formula & space group & case & functional & remark & result \\
\hline
Ga$_{3}$C & R$\bar{3}$m & - & GGA-PBEsol & - & lowest optical phonon frequency at Γ (imaginary shown as negative) 32.12 cm^-1 \\
strontium nitride fluoride (Sr$_{2}$NF) & R$\bar{3}$m & - & r²SCAN & - & elastic tensor component C$_{33}$ 88.27 GPa; elastic tensor component C$_{44}$ 32.46 GPa; ν (Hill average) 0.242; polycrystalline longitudinal elastic wave velocity v$_{l}$ 4.945 km s⁻¹; transverse wave speed c$_{T}$ in a polycrystalline solid 2.886 km s⁻¹; θ$_{D}$^el 357.8 K \\
NaIrSSe & R3m & - & GGA-PBEsol & without LO-TO splitting & highest phonon wavenumber at q = 0 (without LO–TO splitting) 308 cm^-1 \\
K$_{4}$H$_{3}$F & I4/mmm & pressure: 6 GPa & HISS & - & calculated energy band gap 5.40 eV \\
ZnPbSn$_{2}$S$_{2}$Se$_{2}$ & P2/m & - & HSE & - & calculated energy band gap 0.00 eV \\
LaCeIr$_{2}$Ga$_{6}$ & Amm2 & +1% isotropic strain within the (001) plane & GGA-PBEsol & - & mean density of states in a window of roughly ±0.2 eV centred on E$_{F}$ 0.990 states/eV per atom; energy relative to the unstrained structure 1.269 meV atom⁻¹; mean in-plane normal stress in the tension-positive convention 0.889 GPa \\
Mg$_{2}$Hg$_{2}$SSe$_{3}$ & P3m1 & -1% isotropic strain within the (10$\bar{1}$0) plane & HSE & - & calculated smallest direct gap 0.943 eV; energy relative to the unstrained structure 1.242 meV atom⁻¹; mean in-plane normal stress in the tension-positive convention -0.734 GPa \\
GeSi$_{2}$C$_{2}$Sn & P3m1 & sheared by +1.8% between the [1$\bar{1}$00] and [11$\bar{2}$0] axes & GGA-PBEsol & - & mean density of states in a window of roughly ±0.2 eV centred on E$_{F}$ 0.167 states/eV per atom; direction-averaged ρλ 29.14 10⁻¹⁶ Ω m²; energy relative to the unstrained structure 0.556 meV atom⁻¹; τ 0.900 GPa \\
Ge$_{5}$C$_{3}$ & Cm & - & GGA-PBEsol & - & mean density of states in a window of roughly ±0.2 eV centred on E$_{F}$ 0.124 states/eV per atom \\
FrYS$_{2}$ & P6$_{3}$/mmc & - & LAK & - & electron effective mass m* 0.49 m₀ \\
gadolinium pyrosilicate (Gd$_{2}$Si$_{2}$O$_{7}$) & C2/m & +1.5% isotropic strain within the (100) plane & GGA-PBEsol & - & maximum local spin moment 6.864 Bohr magnetons; energy relative to the unstrained structure 3.175 meV atom⁻¹; mean in-plane normal stress in the tension-positive convention 2.548 GPa \\
Al$_{2}$AsBi & I$\bar{4}$2d & - & DFT-LDA & - & lowest optical phonon frequency at Γ (imaginary shown as negative) 58.29 cm^-1 \\
Ba$_{3}$Sr$_{3}$Te$_{2}$Se$_{4}$ & C2 & - & GGA-PBEsol & - & mean atomic volume 34.7 Å³ per atom \\
SrPbHf$_{2}$S$_{2}$O$_{4}$ & Cm & - & HSE & doubtful: it includes the strain energy of another functional's geometry & excess enthalpy over a mechanical mixture of Imm2 SrPbHf$_{2}$O$_{6}$ and Imm2 SrPbHf$_{2}$S$_{6}$ 31.62 meV atom⁻¹ \\
As2O2Se & I4/mmm & - & HSE & - & mean atomic volume 14.0 Å³ per atom \\
MoNbRuCu & P2/m & - & GGA-PBEsol & - & ν (Hill average) 0.343; polycrystalline longitudinal elastic wave velocity v$_{l}$ 5.898 km s⁻¹; transverse wave speed c$_{T}$ in a polycrystalline solid 2.885 km s⁻¹; θ$_{D}$^el 396.7 K \\